Within r2SCAN+rVV10, beryllium-doped wurtzite ZnO (25% of cation sites) ((0001) epitaxial film, biaxial strain of -3%, alloy modelled by one Zn$_{36}$Be$_{12}$O$_{48}$ SQS, spatially uniform P reversal passing through hexagonal BN-like layers) is found to have a mean travel of the anions relative to the cations of 1.350 Å and an effective charge of an anion over its travel of -1.93 e. Within r2SCAN+rVV10, the polar Pca2₁ phase of ZrO$_{2}$ with 6.25 cat.% Sc and 6.25 cat.% V (fully relaxed, one Zr$_{28}$Sc$_{2}$V$_{2}$O$_{64}$ SQS, uniform shift-across (SA) switching path through Pbcm, O passing through the cation planes) is found to have a mean travel of the anions relative to the cations of 0.816 Å and an effective charge of an anion over its travel of -2.05 e. Within r2SCAN+rVV10, wurtzite Zn0.67Mg0.33O with Li on 4.17% of the cation sites and compensating vacancies on 2.08% of the O sites (stress-free, one quasi-random Zn30Mg16Li2O47 cell, uniform polarization reversal through the layered hexagonal structure) is found to have a mean travel of the anions relative to the cations of 1.171 Å and an effective charge of an anion over its travel of -2.00 e. Within r2SCAN+rVV10, the polar Pca2₁ phase of ZrO$_{2}$ with 3.12 cat.% Mg and 3.12 cat.% Mo (fully relaxed at zero stress, one Zr$_{30}$MgMoO$_{64}$ special quasirandom structure, uniform switching path that exchanges the polar and spacer layers) is found to have a mean travel of the anions relative to the cations of 0.558 Å and an effective charge of an anion over its travel of -1.98 e.